When hexagonal Mg2PtGa3 [P6_3/mmc] is calculated with r2SCAN, the Drude plasma frequency is 5.31 eV, the square root of the mean-square Fermi velocity is 9.47 ×10⁵ m/s, the product of electrical resistivity ρ and carrier mean free path λ is 17.5 ×10⁻¹⁶ Ω m², the minimum plasma frequency is 5.25 eV, the maximum Drude plasma frequency is 5.34 eV and the resistivity scaling figure of merit ρλ for the best axis is 16.5 ×10⁻¹⁶ Ω m².